DFT results

crystal  method  remark  result
SnSe(100) [Pnma]/InP(110) interface  r²SCAN+rVV10  -  work per unit area to separate the interface into two free surfaces 0.444 J/m²; minimum distance across the interface d_min 2.68 Å; interfacial dipole -0.640 eV
P-4m2 InGaP2(112) [zincblende (110)] on F-43m ErNiSb(110)  r²SCAN+rVV10  -  work per unit area to separate the interface into two free surfaces 1.53 J/m²; minimum distance across the interface d_min 2.21 Å; interfacial dipole 1.02 eV
MgS(100)/NaInS2(10-14) interface  r²SCAN+rVV10  -  work per unit area to separate the interface into two free surfaces 0.317 J/m²; minimum distance across the interface d_min 2.83 Å; interfacial dipole 0.283 eV
MgO(100)/CdSnAs2(100) interface  r²SCAN+rVV10  -  work per unit area to separate the interface into two free surfaces 0.233 J/m²; minimum distance across the interface d_min 2.93 Å; interfacial dipole -0.148 eV
Fm-3m Al(100) on Fm-3m SnTe(100)  r²SCAN+rVV10  this method failed a lab check: work of separation  work per unit area to separate the interface into two free surfaces 0.784 J/m²
Ti5Te4(110)/hexagonal BN(0001) interface  r²SCAN+rVV10  this method failed a lab check: work of separation  work per unit area to separate the interface into two free surfaces 0.332 J/m²
Ag(100)/δ-NbN(100) interface  r²SCAN+rVV10  -  work per unit area to separate the interface into two free surfaces 1.47 J/m²; minimum distance across the interface d_min 2.43 Å; Φ(Ag) − Φ(NbN) 1.17 eV
CaO(100)/ScNbO4(11-1) interface  r²SCAN+rVV10  -  work per unit area to separate the interface into two free surfaces 1.06 J/m²; minimum distance across the interface d_min 1.97 Å; interfacial dipole -2.46 eV
BeSiN2(100)/PbZrO3(011) interface  r²SCAN+rVV10  -  work per unit area to separate the interface into two free surfaces 1.94 J/m²; minimum distance across the interface d_min 1.64 Å; interfacial dipole 0.735 eV
MoSi2(001)/KCl(100) interface  r²SCAN+rVV10  this method failed a lab check: work of separation  work per unit area to separate the interface into two free surfaces 0.321 J/m²
R-3m AgScO2(0001) on I41/a BaMoO4(001)  r²SCAN+rVV10  -  work per unit area to separate the interface into two free surfaces 0.684 J/m²; minimum distance across the interface d_min 2.17 Å; interfacial dipole 0.260 eV
BaF2(111)/WO3(001) interface  r²SCAN+rVV10  -  work per unit area to separate the interface into two free surfaces 0.193 J/m²; minimum distance across the interface d_min 2.75 Å; interfacial dipole 0.0835 eV